Computed values

monoclinic zirconia in P21/c, (Ga_Zr–N_O) defect complex, charge +4, at a 3-fold site of O, C1 symmetry, atom: the defect's N, with 2 O and 1 Ga as neighbours
functional: r2SCAN meta-GGA
remark: the structure may be metastable in r2SCAN
on-site force constant along the stiffest axis (all other atoms fixed): 68.2 eV/Å²
middle eigenvalue of the on-site force-constant matrix with all other atoms held fixed: 59.3 eV/Å²
on-site force constant along the softest direction (all other atoms fixed): 8.13 eV/Å²

cubic gallium phosphide, (Si_Ga–Si_Ga) defect complex, charge +1, C2v symmetry, atom: one of the defect's two Si, with 4 P as neighbours
functional: r2SCAN meta-GGA
remark: a nearby empty level may soften the modes too much
on-site force constant along the stiffest axis (all other atoms fixed): 13.2 eV/Å²
middle eigenvalue of the on-site force-constant matrix with all other atoms held fixed: 12.6 eV/Å²
on-site force constant along the softest direction (all other atoms fixed): 9.36 eV/Å²